First-principles data

Q: What does LAK on r²SCAN geometries give for the O atom (of those within 4 Å) whose 1s level changes most at an O vacancy holding one H (charge +1) in amorphous oxide of In and Ga in the atomic ratio 3:1 (remark: such values missed their lab check; a learned potential made the glass; some sites include a lasting rearrangement of the glass)?
A: The size of the quadrupole coupling C_Q of ¹⁷O (mean over 12 sites) is 3.49 MHz, the size of the quadrupole coupling C_Q of ¹⁷O (lowest of 12 sites) is 1.50 MHz, the size of the quadrupole coupling C_Q of ¹⁷O (highest of 12 sites) is 6.37 MHz, the scatter (1σ) of the size of the quadrupole coupling C_Q of ¹⁷O (over 12 sites) is 1.48 MHz, the size of the quadrupole coupling C_Q of ¹⁷O (mean over the 3 sites where it's bonded to 2 In and 1 Ga) is 4.12 MHz and the size of the quadrupole coupling C_Q of ¹⁷O (mean over the 4 sites where it's bonded to 4 In) is 2.46 MHz.